Calculated properties

Crystal  Space group  System  Theory  Remark  Result
Ti4CoNi3Si4  Pm, monoclinic  -  GGA-PBEsol  -  density of states N(E) averaged over approximately EF ± 0.4 eV 0.660 states/eV per atom; formation energy referenced to the Pnma phases of TiCoSi and TiNiSi 3.849 meV per atom
Zr3Te2Se  Cmcm, orthorhombic  -  r2SCAN meta-GGA  -  density of states N(E) averaged over approximately EF ± 0.4 eV 0.456 states/eV per atom; Voigt–Reuss–Hill shear modulus 59.88 GPa; E_Hill 150.0 GPa; formation energy referenced to the P63/mmc phases of ZrTe and ZrSe 34.45 meV per atom; VRH Poisson's ratio 0.253; polycrystalline longitudinal sound velocity 4.957 km/s
Mg4Co  I4/m, tetragonal  cadmium replacing magnesium (Cd_Mg), 1 of 20 replaced  SOGGA  -  density of states N(E) averaged over approximately EF ± 0.4 eV 0.564 states/eV per atom
Fe5BrO8  Pmm2  far pair  HSE12s  doubtful: the run may have ended in a false, metastable or unconverged electronic or spin state  density of states N(E) averaged over approximately EF ± 0.4 eV 0.002 states/eV per atom; net magnetic moment of the simulation cell (spin only) 34 μ_B
AlB2-type MgB2  P6/mmm  Cu substituting for Mg, 4.17% Cu  HSE06 hybrid DFT  doubtful: the k-mesh, or the interpolation on it, may be too coarse  density of states N(E) averaged over approximately EF ± 0.4 eV 0.176 states/eV per atom
Ni3Fe  P4/nmm, tetragonal  palladium replacing nickel (Pd_Ni) (site 1 of 3), Pd doping level: 4.17%  GGA-PBEsol  -  density of states N(E) averaged over approximately EF ± 0.4 eV 1.329 states/eV per atom; spin polarization around the Fermi energy -43.30 %; net magnetic moment of the simulation cell (spin only) 33.34 μ_B; maximum atom-resolved spin moment 2.401 μ_B
Zr3TiRh4  P4/mmm, tetragonal  tantalum replacing zirconium (Ta_Zr) (12-fold site), 1 of 12 replaced  r2SCAN meta-GGA  -  density of states N(E) averaged over approximately EF ± 0.4 eV 0.891 states/eV per atom
Hf3Ta2S2Se8  Cm, monoclinic  -  SG4  -  density of states N(E) averaged over approximately EF ± 0.4 eV 0.315 states/eV per atom
CaSi3  I4/mmm  Bi substituting for Si (site 2 of 2), 1 in 48  r²SCAN+D3(BJ)-ATM  -  density of states N(E) averaged over approximately EF ± 0.4 eV 0.311 states/eV per atom
Ca4Zn3Cd  Fmmm, orthorhombic  -  GGA-PBEsol  -  density of states N(E) averaged over approximately EF ± 0.4 eV 0.669 states/eV per atom
Ni3Pd5Se8  C2/m  -  GGA-PBEsol  -  density of states N(E) averaged over approximately EF ± 0.4 eV 0.614 states/eV per atom; formation energy referenced to the P63/mmc phases of PdSe and NiSe 22.95 meV per atom
Cu3AgO4  Pmmm, orthorhombic  -  optB88-vdW+U  -  density of states N(E) averaged over approximately EF ± 0.4 eV 0.509 states/eV per atom
Ta3Si5C8  Pm, monoclinic  -  r2SCAN meta-GGA  -  density of states N(E) averaged over approximately EF ± 0.4 eV 0.317 states/eV per atom
Zr2AgAl  P4/mmm, tetragonal  -  HSEsol  -  density of states N(E) averaged over approximately EF ± 0.4 eV 0.647 states/eV per atom
Zr3SSe4Te  P3m1, trigonal  arsenic replacing sulfur (As_S), 1 of 4 replaced  DFT-LDA  doubtful: the average over energy may be far from the value at the Fermi level itself, and can even change the other way  density of states N(E) averaged over approximately EF ± 0.4 eV 0.187 states/eV per atom
PdAgO3  Cmmm, orthorhombic  neutral palladium-on-silver antisite (Pd_Ag) (8-fold site), 30-atom supercell  HSE06 hybrid DFT  -  density of states N(E) averaged over approximately EF ± 0.4 eV 0.240 states/eV per atom
NbMoCoAl9  P312  -  DFT-LDA  -  density of states N(E) averaged over approximately EF ± 0.4 eV 0.672 states/eV per atom
V2Ir3Al  P4/mmm, tetragonal  germanium replacing aluminum (Ge_Al), 1 of 4 replaced  HSE12s  -  density of states N(E) averaged over approximately EF ± 0.4 eV 0.550 states/eV per atom
MnFe  P-6m2  Al substituting for Fe, 1 in 18  HSE06 hybrid DFT  -  density of states N(E) averaged over approximately EF ± 0.4 eV 0.743 states/eV per atom
Mg2Pd3Si  R-3m, rhombohedral  neutral silicon vacancy defect (Vac_Si), 24-atom supercell  HSE06 hybrid DFT  -  density of states N(E) averaged over approximately EF ± 0.4 eV 0.263 states/eV per atom
PdAu4Ag5  P4/mmm  neutral Pd-on-Au antisite (site 2 of 2), 40-atom cell  GGA-PBEsol  -  density of states N(E) averaged over approximately EF ± 0.4 eV 0.325 states/eV per atom
Mg6InGa5  C2/m, monoclinic  -  mTASK  -  density of states N(E) averaged over approximately EF ± 0.4 eV 0.269 states/eV per atom
Ni2SnAs  Pmmn, orthorhombic  indium replacing tin (In_Sn), 1 of 8 replaced  rVV10  -  density of states N(E) averaged over approximately EF ± 0.4 eV 0.528 states/eV per atom
W2NCl8  P-1, triclinic  carbon replacing nitrogen (C_N), 1 of 4 replaced  BEEF-vdW  -  density of states N(E) averaged over approximately EF ± 0.4 eV 0.506 states/eV per atom